{"compound": "NaHg2O2I", "space_group": "P6222", "method": "DEVSIM, from AMSET on HSE06's bands", "on-state current of the n-type transistor [μA/μm]": 384}
{"compound": "Y₂GeI₂", "space_group": "R-3m", "method": "DEVSIM, from AMSET on HSE06's bands", "remark": "with a gap too narrow to bar tunnelling", "on-state current of the n-type transistor [μA/μm]": 655}